Ag(100)|NiO|NiO|MgO at +1.3% strain by VASP (PBE+U) -> workfunction 2.94 eV, ordering energy E_ord 46.2 meV, W_sep 0.468 J/m2